First-principles data

We ran DFT (r2SCAN) on WNbSiGe [Pmm2, no. 25] and found that its crystallographic density D_x is 9.806 g/cc, its mean nearest-neighbour distance is 2.572 Å, its a is 3.139 Å, its unit cell dimension b is 7.447 Å, its lattice constant c is 5.468 Å and its mean bond length between the Nb site and its 12 nearest neighbours is 2.881 Å.
When ordered Ba2Si0.5Ge0.5Te2Se2 [Pm, no. 6] is calculated with DFT (r2SCAN), the crystallographic density D_x is 5.018 g/cc, the mean nearest-neighbour distance is 2.653 Å, the a is 7.074 Å, the unit cell dimension b is 7.689 Å, the lattice constant c is 9.531 Å and the conventional unit-cell parameter β is 109.5 °.